{"compound": "IrGe(100) slab", "space_group": "Pnma, orthorhombic", "system": "5.6 Å film", "method": "r2SCAN meta-GGA", "remark": "doubtful", "density of states within about 0.2 eV of the Fermi level [states/eV per atom]": 0.631}